Formula  System  Functional  Shortest bond from adsorbate I to surface Si [Å]  Shortest bond from adsorbate I to surface Ta [Å]
atomic I adsorbed on Si-terminated TaSi2(10-12) precovered with 3.9 N(CH3)2 per nm²  1.53 nm² cell  rev-vdW-DF2  2.70  3.00